DFT results

NiIn6Bi2 in P-62m by PET-OMat-S (machine-learned potential) → E<sub>f</sub> 0.00 eV atom⁻¹
ordered CdS<sub>0.75</sub>Se<sub>0.25</sub> in No. 8 by PBEsol+D3(BJ) → E<sub>f</sub> -0.62 eV atom⁻¹
Hf5 Rh1 Sb2 in No. 140 by DFT (r2SCAN) → E<sub>f</sub> -0.61 eV atom⁻¹
Zn2CuGaS4 in I-42m by DFT (PBEsol) → E<sub>f</sub> -0.71 eV atom⁻¹
In1 S1 Se2 Y1 in No. 8 by r²SCAN+D3(BJ) → E<sub>f</sub> -1.47 eV atom⁻¹
Mn3 Rh2 Se8 in No. 12 by r²SCAN+rVV10 (remark: not the ground state; doubtful: it includes the strain energy of another functional's geometry) → E<sub>f</sub> -0.61 eV atom⁻¹
Co4 Hf1 Ir4 Sc4 Zr3 in No. 215 by DFT (r2SCAN) (remark: doubtful: it includes the strain energy of another functional's geometry) → E<sub>f</sub> -0.78 eV atom⁻¹
Ca1 Ir1 Ta1 in No. 129 by hybrid DFT (HSE06) (remark: doubtful: it includes the strain energy of another functional's geometry) → E<sub>f</sub> -0.51 eV atom⁻¹
Ba1 Ca1 Zn1 in No. 123 by r²SCAN+D3(BJ) → E<sub>f</sub> -0.11 eV atom⁻¹
Mn3Ni in P63/mmc by DFT (LDA) (remark: doubtful: it includes the strain energy of another functional's geometry) → E<sub>f</sub> -0.10 eV atom⁻¹
Co3 Ge4 Ni1 Zr4 in No. 121 by DFT (r2SCAN) (remark: doubtful: it includes the strain energy of another functional's geometry) → E<sub>f</sub> -0.70 eV atom⁻¹
Be1 Mn1 Te2 in No. 8 by DFT (r2SCAN) (remark: not the ground state) → E<sub>f</sub> -0.48 eV atom⁻¹
Cu4 Pd5 W1 in No. 123 by hybrid DFT (HSE06) (remark: doubtful: it includes the strain energy of another functional's geometry) → E<sub>f</sub> -0.15 eV atom⁻¹
ordered AlP<sub>0.5</sub>As<sub>0.5</sub> in No. 187 by DFT (r2SCAN) → E<sub>f</sub> -0.37 eV atom⁻¹
CaMg5Cu2 in Immm by optB88-vdW (remark: doubtful: it includes the strain energy of another functional's geometry) → E<sub>f</sub> -0.12 eV atom⁻¹
MgZnO2 in P-4m2 by SevenNet-l3i5+D3(BJ) (machine-learned potential) → E<sub>f</sub> -2.06 eV atom⁻¹